DFT results

HgMgGe₂P₄ in I4̄, no. 82, under uniaxial strain of -2.4% in the [001] direction
functional: WC
calculated lowest direct bandgap: 1.053 eV

MnHf₄ in Ibam, no. 72, +1% biaxial strain in (001), no Poisson relaxation
functional: r2SCAN
DOS near EF (about ±0.2 eV): 1.023 states/eV per atom
DOS spin polarization near EF: -4.79 %
largest atomic spin magnetic moment: 1.876 μB